Computed values

Formula, Symmetry, System, Theory, Remark, Substitution energy [eV]
NbPt2, Immm, "Cd substituting for Pt, 1 in 18", GGA-PBEsol, doubtful, 1.29
Sc5Pd2Au, "I4/mcm, No. 140", "substitutional Zr impurity at the Sc site (ZrSc) (12-fold site), 1-in-20 replacement", r²SCAN+SOC, doubtful: it includes the strain energy of another functional's geometry, 0.48
wurtz-stannite Ag2CdSiS4, -, "substitutional Se impurity at the S site (SeS) (site 1 of 3), 1-in-16 replacement", TM, doubtful: it includes the strain energy of another functional's geometry, 0.38
CuCd2GaTe4, "I-42m, No. 121", "substitutional Zn impurity at the Cd site (ZnCd), 1-in-8 replacement", LDA, doubtful: it includes the strain energy of another functional's geometry, 0.02
MgTi4InC2, "P-6m2, No. 187", "substitutional Au impurity at the Mg site (AuMg), 1-in-4 replacement", PET-MAD-S 1.6 (machine-learned potential), -, -1.09
Ag2Al2STe3, C2, "Sb substituting for S, 1 in 6", r²SCAN, -, 2.34
TiAl2, Cmmm, "Cu substituting for Al (site 3 of 3), 1 in 24", r²SCAN, -, 0.52
Cu4Zn3, "I4/mmm, No. 139", "substitutional Mg impurity at the Zn site (MgZn) (next to 6 Cu and 8 Zn), 1-in-15 replacement", PET-OMAD-S (machine-learned potential), -, 0.04
Ga4Al3As7, "Imm2, No. 44", "substitutional S impurity at the As site (SAs) (site 4 of 7), 1-in-14 replacement", r²SCAN+D3(BJ), -, 0.57
Ti2Sn, "P6_3/mmc, No. 194", "substitutional Be impurity at the Sn site (BeSn), 1-in-12 replacement", r²SCAN, doubtful, 1.15
titanium dioxide, "P3_121, No. 152", "substitutional Cl impurity at the O site (ClO), 1-in-18 replacement", GGA-PBEsol, -, 3.00
2H-tantalum diselenide, "P6_3/mmc, No. 194", "substitutional Ca impurity at the Ta site (CaTa), 1-in-8 replacement", optB88-vdW, doubtful: it includes the strain energy of another functional's geometry, 0.40
Sr2Ir4InSb3, "C222, No. 21", "substitutional Ga impurity at the Sb site (GaSb) (4-fold site), 1-in-9 replacement", GGA-PBEsol, -, 0.21
In2TeSe, P-6m2, "Ga substituting for In (next to 1 In and 3 Te), 1 in 16", r²SCAN+D3(BJ), -, 0.06
Y2AuP2O, "C2/m, No. 12", "substitutional S impurity at the O site (SO), 1-in-6 replacement", HSE, -, 3.28
Si2N2O, Cmc21, "Rh substituting for Si, 1 in 12", MS-B86bl, doubtful: it includes the strain energy of another functional's geometry, 7.54
CsSiP2O7F, "P2_1, No. 4", "substitutional Sb impurity at the P site (SbP) (site 2 of 2), 1-in-8 replacement", optB88-vdW, doubtful: it includes the strain energy of another functional's geometry, 4.93
CuHg2BSe4, "I-4, No. 82", "substitutional Ga impurity at the B site (GaB), 1-in-5 replacement", N12, -, -1.29
magnesium acetylide, "P4_2/mnm, No. 136", "substitutional Se impurity at the Mg site (SeMg), 1-in-16 replacement", BLYP, doubtful: it includes the strain energy of another functional's geometry, 5.46
Hf3NbAl8, "Cm, No. 8", "substitutional Si impurity at the Al site (SiAl) (site 2 of 4), 1-in-24 replacement", GGA-PBEsol, -, 0.22
Fr2LaAgBr6, "Fm-3m, No. 225", "substitutional Se impurity at the Br site (SeBr), 1-in-18 replacement", GGA-PBEsol, -, 2.49
zinc telluride, "P6_422, No. 181", "substitutional Ir impurity at the Zn site (IrZn), 1-in-12 replacement", r²SCAN+D3(BJ)-ATM, doubtful, 2.22
A15 Nb3Ir, -, "substitutional As impurity at the Ir site (AsIr), 1-in-8 replacement", r²SCAN-L, doubtful: it includes the strain energy of another functional's geometry, 0.68
Zr5Ge4, P63/mcm, "Ta substituting for Zr (7-fold site), 1 in 20", vdW-DF3-opt2, doubtful: it includes the strain energy of another functional's geometry, 1.13
MgScGa, "P31m, No. 157", "substitutional Cd impurity at the Ga site (CdGa) (next to 6 Mg and 3 Sc), 1-in-9 replacement", r²SCAN+SOC, -, 0.73
NiZnAs, F-43m, "Mg substituting for Zn, 1 in 8", GGA-PBEsol, -, -0.46
ScZrSnC, "P-3m1, No. 164", "substitutional Lu impurity at the Sc site (LuSc), 1-in-8 replacement", SOGGA, doubtful: it includes the strain energy of another functional's geometry, 0.25
CaMnIn4S8, "R3m, No. 160", "substitutional Ti impurity at the In site (TiIn) (4-fold site), 1-in-8 replacement", LDA, not the ground state; doubtful: it includes the strain energy of another functional's geometry, -0.99
palladium silicide, "Fm-3m, No. 225", "substitutional As impurity at the Si site (AsSi), 1-in-8 replacement", optB88-vdW, doubtful: it includes the strain energy of another functional's geometry, 0.98
trirutile-type magnesium tantalate, -, "substitutional Cd impurity at the Ta site (CdTa), 1-in-8 replacement", SCAN+rVV10, doubtful: it includes the strain energy of another functional's geometry, 12.37
KLi2AcBi2, "P-3m1, No. 164", "substitutional Cd impurity at the Li site (CdLi), 1-in-8 replacement", HSE, doubtful: it includes the strain energy of another functional's geometry, 1.13
ordered SrSe0.8Te0.2, "I4/m, No. 87", "substitutional As impurity at the Se site (AsSe), 1-in-16 replacement", PET-OMat-S (machine-learned potential), -, 2.37